Calculations on TaNbMo2 (P2/m) with DFT-PBEsol (remark: without LO-TO splitting) yield a highest phonon wavenumber at q = 0 (without LO–TO splitting) of 242 1/cm.